Calculated properties

We ran LAK on Mg4AuSn in R-3m and found that its electronic DOS in a window of about ±0.4 eV centered on the Fermi energy is 0.356 states/eV per atom.

We ran OFR2 on the H_{i}^0 defect in MgPt6Pd in Fm-3m (32-atom cell) and found that its electronic DOS in a window of about ±0.4 eV centered on the Fermi energy is 0.944 states/eV per atom.

When the I_{S} defect (site 6 of 7) in ordered NbWS3.5Se0.5 in P1 (1 in 28) is calculated with r²SCAN+D3(BJ), the electronic DOS in a window of about ±0.4 eV centered on the Fermi energy is 0.419 states/eV per atom.

We ran optB88-vdW on a neutral Cr vacancy (next to 8 Cr) in VCr5 in Cmmm (24-atom cell) and found that its electronic DOS in a window of about ±0.4 eV centered on the Fermi energy is 0.831 states/eV per atom.